Simulation summary

Compound  System  Theory  Remark  Net s spin on the atom (in its PAW sphere) [electrons]  Net p spin on the atom (in its PAW sphere) [electrons]  Net d spin on the atom (in its PAW sphere) [electrons]
amorphous phase of In-Ga-Zn-O with 1:3:6 cation stoichiometry  In atom (neighbours O at 2.06, 2.09, 2.10, 2.15 and 2.28 Å; nearest metal Zn at 2.66 Å; 4.02 Å from the defect) at an O vacancy with one H 2.8 Å away (charge 0; as H on metal; the missing O was bonded to 2 In, 1 Ga and 1 Zn; the metals nearest to the vacant site are In at 1.2 Å, Zn at 1.9 Å, Ga at 2.5 Å, In at 3.2 Å and Zn at 3.4 Å)  LAK on r2SCAN geometries  a learned potential made the glass; it may ionize in a larger cell; this form is never the stable one in HSE06  0.004  0.001  0.001